{"formula": "Ba4PoI4", "sg": "C2/m", "xc": "mBEEF", "D(E) averaged from about 0.4 eV below to about 0.4 eV above EF [states/eV per atom]": 0.452}